{"formula": "rutile stannic oxide", "case": "zinc–tantalum defect pair (ZnSn–TaSn), ground-state configuration in each charge state", "xc": "HSEsol", "remark": "not checked against measurements", "(+/0) thermodynamic transition level above the valence band edge [eV]": 0.36, "shift per unit pressure of the (+1/0) defect level measured from the valence band edge, ET − EV [meV/GPa]": -4, "linear pressure coefficient of E_CBM − ε(+1/0) [meV/GPa]": 57}
{"formula": "luzonite Ga0.75Al0.25As", "case": "silicon dopant on a gallium site (SiGa), ordered phase of the alloy", "xc": "r2SCAN with HSE06 band edges + a hydrogenic model with r2SCAN's band mass", "remark": "this method missed its lab check", "(+/0) thermodynamic transition level above the valence band edge [eV]": 1.66, "(+/0) thermodynamic transition level below the conduction band edge [eV]": 0.01}
{"formula": "ordered AlSb0.75As0.25", "sg": "P-43m, No. 215", "case": "chlorine dopant on an arsenic site (ClAs), ordered phase of the alloy", "xc": "r2SCAN+rVV10 with HSE06 band edges", "remark": "spin-orbit coupling matters here, and is left out", "(2+/0) thermodynamic transition level above the valence band edge [eV]": 0.83, "(2+/0) thermodynamic transition level below the conduction band edge [eV]": 0.59}
{"formula": "rock-salt magnesia", "case": "nitrogen–lithium defect pair (NO–LiMg), ground-state configuration in each charge state", "xc": "HSE06", "remark": "not checked against measurements", "(0/−) thermodynamic transition level above the valence band edge [eV]": 1.71, "shift per unit pressure of the (0/-1) defect level measured from the valence band edge, ET − EV [meV/GPa]": 4, "linear pressure coefficient of E_CBM − ε(0/-1) [meV/GPa]": 60}
{"formula": "wurtzite gallium(III) nitride", "case": "fluorine–scandium defect pair (F_i–Sc_Ga), N↑ − N↓ equivalent to 0 μB at q = +1 and 1 μB at q = 0", "xc": "r2SCAN", "remark": "the same atoms are lower as another defect; one charge is never the lowest (negative U); one charge would lose its carrier to a band; this method missed its lab check", "(+/0) thermodynamic transition level above the valence band edge [eV]": -0.08, "(+/0) thermodynamic transition level below the conduction band edge [eV]": 2.44}
{"formula": "ordered Sc0.125Al0.875N", "sg": "Cm, No. 8", "case": "iridium dopant on an aluminum site (IrAl), atomically ordered alloy, substitution at the 2a Wyckoff site, 4 neighbouring N atoms, average site–N distance 1.91 Å", "xc": "DD-RSH-CAM", "remark": "spin-orbit coupling matters here, and is left out; less sure for a partly filled d or f shell", "(2+/+) thermodynamic transition level above the valence band edge [eV]": 1.94, "(2+/+) thermodynamic transition level below the conduction band edge [eV]": 4.06, "(+/0) thermodynamic transition level above the valence band edge [eV]": 2.88, "(+/0) thermodynamic transition level below the conduction band edge [eV]": 3.12, "(0/−) thermodynamic transition level above the valence band edge [eV]": 3.46, "(0/−) thermodynamic transition level below the conduction band edge [eV]": 2.54}
{"formula": "monoclinic hafnia", "case": "vacancy–carbon defect pair (VO–CO), on O bonded to 3 Hf at 2.08 Å on average and O bonded to 3 Hf at 2.08 Å on average, magnetization 1 μB per cell at charge +3 and 0 μB per cell at charge +2, not the lowest-energy form at charge +2", "xc": "HSE06", "remark": "it has rearranged away from the named sites; one charge is never the lowest (negative U)", "(3+/2+) thermodynamic transition level above the valence band edge [eV]": 2.87, "(3+/2+) thermodynamic transition level below the conduction band edge [eV]": 2.85}
{"formula": "ordered Hf0.5Zr0.5O2", "sg": "P2_1, No. 4", "case": "lithium dopant on a zirconium site (LiZr), ordered phase of the alloy", "xc": "HSE06", "remark": "the host's gap may be too narrow", "(2+/+) thermodynamic transition level above the valence band edge [eV]": 0.90, "(2+/+) thermodynamic transition level below the conduction band edge [eV]": 4.84, "(+/−) thermodynamic transition level above the valence band edge [eV]": 1.34, "(+/−) thermodynamic transition level below the conduction band edge [eV]": 4.40, "(−/3−) thermodynamic transition level above the valence band edge [eV]": 1.70, "(−/3−) thermodynamic transition level below the conduction band edge [eV]": 4.03}
{"formula": "trigonal LN", "case": "palladium at an interstitial site (Pd_i)", "xc": "HSE06", "remark": "a lower state may be missing; less sure for a partly filled d or f shell; a charge may not be stable; the host's gap is unsure; the guest may have taken a host atom's site; this method missed its lab check", "(4+/3+) thermodynamic transition level above the valence band edge [eV]": 2.35, "(4+/3+) thermodynamic transition level below the conduction band edge [eV]": 2.78, "(3+/2+) thermodynamic transition level above the valence band edge [eV]": 2.40, "(3+/2+) thermodynamic transition level below the conduction band edge [eV]": 2.73, "(2+/+) thermodynamic transition level above the valence band edge [eV]": 3.45, "(2+/+) thermodynamic transition level below the conduction band edge [eV]": 1.68}
{"formula": "alpha-quartz SiO2", "sg": "P3221", "case": "S on O's site next to Zr on Si's site, net spin 1 μB at charge +1 and 0 μB at charge 0", "xc": "DD-r2SCAN", "remark": "it has rearranged away from the named sites", "(+/0) thermodynamic transition level above the valence band edge [eV]": 3.98, "(+/0) thermodynamic transition level below the conduction band edge [eV]": 6.60}
{"formula": "substrate-free 1L-GaS with one adsorbed Pd atom", "xc": "rev-vdW-DF2", "remark": "the same atoms are lower as another defect; such values missed their lab check", "(0/−) thermodynamic transition level above the valence band edge [eV]": 2.24, "(0/−) thermodynamic transition level below the conduction band edge [eV]": 0.19, "CTL (0/-1) w.r.t. vacuum [eV]": -4.20}
{"formula": "monoclinic ZrO2", "sg": "P21/c", "case": "Cl on O's site next to Ge on Zr's site, in its lowest form at each charge", "xc": "DD-r2SCAN", "remark": "not checked against measurements", "(+/−) thermodynamic transition level above the valence band edge [eV]": 4.39, "shift per unit pressure of the (+1/-1) defect level measured from the valence band edge, ET − EV [meV/GPa]": 8, "linear pressure coefficient of E_CBM − ε(+1/-1) [meV/GPa]": -6}